First-principles data

Calculations on S4ScSi4V2Y (space group I4mm, tetragonal) with DFT-PBE (remark: doubtful: it includes the strain energy of another functional's geometry) yield a ΔE_mix vs. P4mm ScVSi2S2 and P4mm YVSi2S2 of 11.22 meV/atom.